Computed values

Q: What does r²SCAN+rVV10 on rescaled rev-vdW-DF2 geometries give for a subsurface C interstitial in NiSi(010) (Ni/Si termination) (axes b < a < c, 1.7 C atoms/nm², most stable site up to 2.15 Å deep) (remark: the same calculation in rev-vdW-DF2 missed its lab check on pure metals; a host atom moved far off its site)?
A: The E_abs (C reference: CH4(g) − 2 H2(g), exothermic if < 0) is 2.55 eV and the relative energy (on-surface carbon taken as zero) is 0.71 eV.